Calculated properties

| Compound | Case | Theory | Remark | Result |
|---|---|---|---|---|
| gaseous CH3CF=CH2 | name: 2-fluoropropene | binary-encounter-Bethe (BEB) theory on G0W0 levels//ωB97X-D3(BJ) | not checked against measurements | electron-impact ionization rate coefficient (Maxwellian electrons, kT = 2 eV) 1.3e-16 m³/s; electron-impact ionization rate coefficient (Maxwellian electrons, kT = 3 eV) 1.2e-15 m³/s; electron-impact ionization rate coefficient (Maxwellian electrons, kT = 5 eV) 8.5e-15 m³/s; electron-impact ionization rate coefficient (Maxwellian electrons, kT = 10 eV) 5e-14 m³/s |
| gaseous CH2I | name: iodomethyl radical | binary-encounter-Bethe (BEB) theory on G0W0 levels//ωB97X-D3(BJ) | not checked against measurements | electron-impact ionization rate coefficient (Maxwellian electrons, kT = 2 eV) 4.4e-16 m³/s; electron-impact ionization rate coefficient (Maxwellian electrons, kT = 3 eV) 3e-15 m³/s; electron-impact ionization rate coefficient (Maxwellian electrons, kT = 5 eV) 1.6e-14 m³/s; electron-impact ionization rate coefficient (Maxwellian electrons, kT = 10 eV) 7.2e-14 m³/s |
| gaseous Ru(allyl)Br(CO)3 | name: (allyl)bromotricarbonylruthenium | binary-encounter-Bethe (BEB) theory on G0W0 levels//ωB97X-D3(BJ) | not checked against measurements | electron-impact ionization rate coefficient (Maxwellian electrons, kT = 2 eV) 1e-15 m³/s; electron-impact ionization rate coefficient (Maxwellian electrons, kT = 3 eV) 7e-15 m³/s; electron-impact ionization rate coefficient (Maxwellian electrons, kT = 5 eV) 4e-14 m³/s; electron-impact ionization rate coefficient (Maxwellian electrons, kT = 10 eV) 1.9e-13 m³/s |
| gaseous ZnH2 | name: zinc dihydride | binary-encounter-Bethe (BEB) theory on G0W0 levels//ωB97X-D3(BJ) | not checked against measurements | electron-impact ionization rate coefficient (Maxwellian electrons, kT = 2 eV) 1.1e-16 m³/s; electron-impact ionization rate coefficient (Maxwellian electrons, kT = 3 eV) 9.4e-16 m³/s; electron-impact ionization rate coefficient (Maxwellian electrons, kT = 5 eV) 6.1e-15 m³/s; electron-impact ionization rate coefficient (Maxwellian electrons, kT = 10 eV) 3e-14 m³/s |
| gaseous Ti(SiMe3)(OMe)3 | name: trimethoxo(trimethylsilyl)titanium | binary-encounter-Bethe (BEB) theory on G0W0 levels//ωB97X-D3(BJ) | not checked against measurements | electron-impact ionization rate coefficient (Maxwellian electrons, kT = 2 eV) 1.1e-15 m³/s; electron-impact ionization rate coefficient (Maxwellian electrons, kT = 3 eV) 7.5e-15 m³/s; electron-impact ionization rate coefficient (Maxwellian electrons, kT = 5 eV) 4.6e-14 m³/s; electron-impact ionization rate coefficient (Maxwellian electrons, kT = 10 eV) 2.3e-13 m³/s |
| gaseous Pd(allyl) | name: (allyl)palladium | binary-encounter-Bethe (BEB) theory on G0W0 levels//ωB97X-D3(BJ) | not checked against measurements | electron-impact ionization rate coefficient (Maxwellian electrons, kT = 2 eV) 1.4e-15 m³/s; electron-impact ionization rate coefficient (Maxwellian electrons, kT = 3 eV) 7.3e-15 m³/s; electron-impact ionization rate coefficient (Maxwellian electrons, kT = 5 eV) 3.4e-14 m³/s; electron-impact ionization rate coefficient (Maxwellian electrons, kT = 10 eV) 1.4e-13 m³/s |
| gaseous ZrO(OH)2 | name: dihydroxooxozirconium | binary-encounter-Bethe (BEB) theory on G0W0 levels//ωB97X-D3(BJ) | not checked against measurements | electron-impact ionization rate coefficient (Maxwellian electrons, kT = 2 eV) 2.3e-16 m³/s; electron-impact ionization rate coefficient (Maxwellian electrons, kT = 3 eV) 2e-15 m³/s; electron-impact ionization rate coefficient (Maxwellian electrons, kT = 5 eV) 1.4e-14 m³/s; electron-impact ionization rate coefficient (Maxwellian electrons, kT = 10 eV) 7e-14 m³/s |
| gaseous CoI(CO)2 | name: dicarbonyliodocobalt | binary-encounter-Bethe (BEB) theory on Hartree-Fock orbitals with an ωB97M-V threshold | not checked against measurements; its ionization threshold is unsure | electron-impact ionization rate coefficient (Maxwellian electrons, kT = 2 eV) 8.1e-16 m³/s; electron-impact ionization rate coefficient (Maxwellian electrons, kT = 3 eV) 5e-15 m³/s; electron-impact ionization rate coefficient (Maxwellian electrons, kT = 5 eV) 2.5e-14 m³/s |
| gaseous MoHCl2 | name: dichlorohydridomolybdenum | binary-encounter-Bethe (BEB) theory on G0W0 levels//ωB97X-D3(BJ) | not checked against measurements | electron-impact ionization rate coefficient (Maxwellian electrons, kT = 2 eV) 3.6e-16 m³/s; electron-impact ionization rate coefficient (Maxwellian electrons, kT = 3 eV) 3e-15 m³/s; electron-impact ionization rate coefficient (Maxwellian electrons, kT = 5 eV) 2e-14 m³/s; electron-impact ionization rate coefficient (Maxwellian electrons, kT = 10 eV) 9.7e-14 m³/s |
| gaseous MnCp(CO)(N2) | name: carbonyl(cyclopentadienyl)(dinitrogen)manganese | binary-encounter-Bethe (BEB) theory on Hartree-Fock orbitals with an ωB97M-V threshold | not checked against measurements; a ground state's spin is unsure | electron-impact ionization rate coefficient (Maxwellian electrons, kT = 2 eV) 8.5e-16 m³/s; electron-impact ionization rate coefficient (Maxwellian electrons, kT = 3 eV) 4.7e-15 m³/s; electron-impact ionization rate coefficient (Maxwellian electrons, kT = 5 eV) 2.4e-14 m³/s; electron-impact ionization rate coefficient (Maxwellian electrons, kT = 10 eV) 1.2e-13 m³/s |
| gaseous PtBr4 | name: platinum tetrabromide | binary-encounter-Bethe (BEB) theory on Hartree-Fock orbitals with an ωB97M-V threshold | not checked against measurements; a ground state's spin is unsure | electron-impact ionization rate coefficient (Maxwellian electrons, kT = 2 eV) 4.7e-16 m³/s; electron-impact ionization rate coefficient (Maxwellian electrons, kT = 3 eV) 4.2e-15 m³/s |
| gaseous GeMe3(dmp) | name: (3-dimethylaminopropyl)trimethylgermane | binary-encounter-Bethe (BEB) theory on Hartree-Fock orbitals with an ωB97M-V threshold | not checked against measurements | electron-impact ionization rate coefficient (Maxwellian electrons, kT = 2 eV) 6.7e-16 m³/s; electron-impact ionization rate coefficient (Maxwellian electrons, kT = 3 eV) 5.2e-15 m³/s; electron-impact ionization rate coefficient (Maxwellian electrons, kT = 5 eV) 3.4e-14 m³/s; electron-impact ionization rate coefficient (Maxwellian electrons, kT = 10 eV) 1.9e-13 m³/s |
| gaseous AlHPh | name: hydrido(phenyl)aluminium | binary-encounter-Bethe (BEB) theory on G0W0 levels//ωB97X-D3(BJ) | not checked against measurements | electron-impact ionization rate coefficient (Maxwellian electrons, kT = 2 eV) 1e-15 m³/s; electron-impact ionization rate coefficient (Maxwellian electrons, kT = 3 eV) 6.3e-15 m³/s; electron-impact ionization rate coefficient (Maxwellian electrons, kT = 5 eV) 3.3e-14 m³/s; electron-impact ionization rate coefficient (Maxwellian electrons, kT = 10 eV) 1.5e-13 m³/s |
| gaseous YCl2(NEt2) | name: dichloro(diethylamido)yttrium | binary-encounter-Bethe (BEB) theory on G0W0 levels//ωB97X-D3(BJ) | not checked against measurements | electron-impact ionization rate coefficient (Maxwellian electrons, kT = 2 eV) 7.7e-16 m³/s; electron-impact ionization rate coefficient (Maxwellian electrons, kT = 3 eV) 5.9e-15 m³/s; electron-impact ionization rate coefficient (Maxwellian electrons, kT = 5 eV) 3.7e-14 m³/s; electron-impact ionization rate coefficient (Maxwellian electrons, kT = 10 eV) 1.9e-13 m³/s |
| gaseous Ti(CF3)4 | name: tetrakis(trifluoromethyl)titanium | binary-encounter-Bethe (BEB) theory on G0W0 levels//ωB97X-D3(BJ) | not checked against measurements | electron-impact ionization rate coefficient (Maxwellian electrons, kT = 2 eV) 9e-17 m³/s; electron-impact ionization rate coefficient (Maxwellian electrons, kT = 3 eV) 1.2e-15 m³/s; electron-impact ionization rate coefficient (Maxwellian electrons, kT = 5 eV) 1.2e-14 m³/s; electron-impact ionization rate coefficient (Maxwellian electrons, kT = 10 eV) 9.2e-14 m³/s |
| gaseous CuCl(SMe2) | name: chloro(dimethyl sulfide)copper | binary-encounter-Bethe (BEB) theory on G0W0 levels//ωB97X-D3(BJ) | not checked against measurements | electron-impact ionization rate coefficient (Maxwellian electrons, kT = 2 eV) 4.9e-16 m³/s; electron-impact ionization rate coefficient (Maxwellian electrons, kT = 3 eV) 3.5e-15 m³/s; electron-impact ionization rate coefficient (Maxwellian electrons, kT = 5 eV) 2.1e-14 m³/s; electron-impact ionization rate coefficient (Maxwellian electrons, kT = 10 eV) 1.1e-13 m³/s |
| gaseous SnMeBr | name: bromo(methyl)tin | binary-encounter-Bethe (BEB) theory on G0W0 levels//ωB97X-D3(BJ) | not checked against measurements | electron-impact ionization rate coefficient (Maxwellian electrons, kT = 2 eV) 6.7e-16 m³/s; electron-impact ionization rate coefficient (Maxwellian electrons, kT = 3 eV) 4.6e-15 m³/s; electron-impact ionization rate coefficient (Maxwellian electrons, kT = 5 eV) 2.5e-14 m³/s; electron-impact ionization rate coefficient (Maxwellian electrons, kT = 10 eV) 1.1e-13 m³/s |
| gaseous MgCp(NEt2) | name: (cyclopentadienyl)(diethylamido)magnesium | binary-encounter-Bethe (BEB) theory on Hartree-Fock orbitals with an ωB97M-V threshold | not checked against measurements | electron-impact ionization rate coefficient (Maxwellian electrons, kT = 2 eV) 1.5e-15 m³/s; electron-impact ionization rate coefficient (Maxwellian electrons, kT = 3 eV) 8.2e-15 m³/s; electron-impact ionization rate coefficient (Maxwellian electrons, kT = 5 eV) 4.3e-14 m³/s; electron-impact ionization rate coefficient (Maxwellian electrons, kT = 10 eV) 2e-13 m³/s |
| gaseous WMe5 | name: pentamethyltungsten | binary-encounter-Bethe (BEB) theory on G0W0 levels//ωB97X-D3(BJ) | not checked against measurements | electron-impact ionization rate coefficient (Maxwellian electrons, kT = 2 eV) 1.1e-15 m³/s; electron-impact ionization rate coefficient (Maxwellian electrons, kT = 3 eV) 7.1e-15 m³/s; electron-impact ionization rate coefficient (Maxwellian electrons, kT = 5 eV) 4e-14 m³/s; electron-impact ionization rate coefficient (Maxwellian electrons, kT = 10 eV) 1.9e-13 m³/s |
| gaseous ReO2Cl3 | name: trichlorodioxorhenium | binary-encounter-Bethe (BEB) theory on G0W0 levels//ωB97X-D3(BJ) | not checked against measurements | electron-impact ionization rate coefficient (Maxwellian electrons, kT = 2 eV) 2.4e-16 m³/s; electron-impact ionization rate coefficient (Maxwellian electrons, kT = 3 eV) 2.5e-15 m³/s; electron-impact ionization rate coefficient (Maxwellian electrons, kT = 5 eV) 1.9e-14 m³/s; electron-impact ionization rate coefficient (Maxwellian electrons, kT = 10 eV) 1.1e-13 m³/s |
| gaseous B(AsH3) | name: (arsine)boron | binary-encounter-Bethe (BEB) theory on G0W0 levels//ωB97X-D3(BJ) | not checked against measurements | electron-impact ionization rate coefficient (Maxwellian electrons, kT = 2 eV) 9.1e-16 m³/s; electron-impact ionization rate coefficient (Maxwellian electrons, kT = 3 eV) 4.6e-15 m³/s; electron-impact ionization rate coefficient (Maxwellian electrons, kT = 5 eV) 2e-14 m³/s; electron-impact ionization rate coefficient (Maxwellian electrons, kT = 10 eV) 7.9e-14 m³/s |
| gaseous InCl(OEt) | name: chloro(ethoxo)indium | binary-encounter-Bethe (BEB) theory on G0W0 levels//ωB97X-D3(BJ) | not checked against measurements | electron-impact ionization rate coefficient (Maxwellian electrons, kT = 2 eV) 4.2e-16 m³/s; electron-impact ionization rate coefficient (Maxwellian electrons, kT = 3 eV) 3.4e-15 m³/s; electron-impact ionization rate coefficient (Maxwellian electrons, kT = 5 eV) 2.1e-14 m³/s; electron-impact ionization rate coefficient (Maxwellian electrons, kT = 10 eV) 1.1e-13 m³/s |
| gaseous As(iPr)3 | name: triisopropylarsine | binary-encounter-Bethe (BEB) theory on Hartree-Fock orbitals with an ωB97M-V threshold | not checked against measurements | electron-impact ionization rate coefficient (Maxwellian electrons, kT = 2 eV) 9.2e-16 m³/s; electron-impact ionization rate coefficient (Maxwellian electrons, kT = 3 eV) 6.3e-15 m³/s; electron-impact ionization rate coefficient (Maxwellian electrons, kT = 5 eV) 3.8e-14 m³/s; electron-impact ionization rate coefficient (Maxwellian electrons, kT = 10 eV) 2e-13 m³/s |
| gaseous ScCl2(NHMe) | name: dichloro(methylamido)scandium | binary-encounter-Bethe (BEB) theory on G0W0 levels//ωB97X-D3(BJ) | not checked against measurements | electron-impact ionization rate coefficient (Maxwellian electrons, kT = 2 eV) 3.9e-16 m³/s; electron-impact ionization rate coefficient (Maxwellian electrons, kT = 3 eV) 3.4e-15 m³/s; electron-impact ionization rate coefficient (Maxwellian electrons, kT = 5 eV) 2.3e-14 m³/s; electron-impact ionization rate coefficient (Maxwellian electrons, kT = 10 eV) 1.2e-13 m³/s |